DFT results

At the PBEsol+SOC level, CuNi6Ru (P4/mmm) shows an average DOS within approximately ±0.2 eV of the Fermi level of 1.582 states/eV per atom, a maximum local spin moment of 0.301 μB and a maximum absolute local orbital moment of 0.021 μB.

According to HSE, Cd6S5Te (R3) (at 4.5 GPa) has a unit-cell edge length a of 7.180 angstrom, a c-axis length of 20.28 angstrom, a volumetric mass density of 5.295 g/cm³, an average nearest-neighbor distance of 2.514 angstrom, a shortest Cd–neighbor distance in the first coordination shell of 2.478 angstrom and a longest Cd–neighbour distance in the first coordination sphere of 2.736 angstrom.

At the r²SCAN level, Pt2Pd3Si4 (P3m1) (at 2.5 GPa) shows a change in cell volume of -1.852 %.

At the PET-MAD-S 1.6 (machine-learned potential) level, SbSiSe (P4/nmm) (remark: doubtful: it includes the strain energy of another functional's geometry) shows an E_form of 0.27 eV atom⁻¹.

At the PET-MAD-S 1.6 (machine-learned potential) level, Na2RbCsSeS (Pmm2) shows a volume of 30.6 Å^3/atom.

According to PET-MAD-S 1.6 (machine-learned potential), AlBNAs (P3m1) (remark: without LO-TO splitting) has a highest-frequency Γ mode without LO–TO splitting of 1131 cm-1.

At the rev-vdW-DF2 level, 1T'-molybdenum ditelluride (sheared by +2.25% between the [001] and [010] axes) shows an average DOS within approximately ±0.4 eV of the Fermi level of 0.378 states/eV per atom, an E(ε) − E(0) of 1.087 meV/atom and a shear stress component of 0.601 GPa.

At the rVV10 level, GeH2F2 (C2/m) shows an electron band mass of 0.91 m₀.

At the r²SCAN level, Cu2Zr8AsP (P4/m) (pressurized to 5 GPa) shows a change in cell volume of -3.701 %.

At the HSE level, BiIn2LaSe4 (P2/m) shows a strong optical absorption onset E_onset at 10 μm⁻¹ of 1.679 eV, a power reflection coefficient at 589 nm of 43.87 %, a real refractive index (589 nm) of 4.492, an imaginary refractive index (589 nm) of 1.360, a real refractive index (193 nm) of 0.969 and an imaginary refractive index (193 nm) of 2.002.

At the HSE level, Au3CuRb4O8 (Cm) (pressurized to 0.5 GPa) (remark: doubtful: two programs disagree under PBEsol) shows a calculated smallest direct gap of 2.460 eV.

At the EAM (force field) level, CoMo2W (R-3m) (remark: doubtful: it relaxed to a cell whose proportions differ from the given one's by over 8%; without LO-TO splitting) shows a highest-frequency Γ mode without LO–TO splitting of 230 cm-1.